Computed values

Within r2SCAN+U shifted to the HSE06 gap, CsCo2PaO6 (Cmcm) is found to have a direct optical absorption onset E_onset at 1 μm⁻¹ of 3.53 eV, a calculated onset–gap separation (E_onset − E_gap) of 0.09 eV, a direct optical absorption onset E_onset at 10 μm⁻¹ of 3.85 eV, a direct optical absorption coefficient α at λ = 589 nm of 0.00 per μm and a maximum theoretical PV efficiency for a 0.5-micrometer-thick absorber (direct absorption only) of 1.2 %.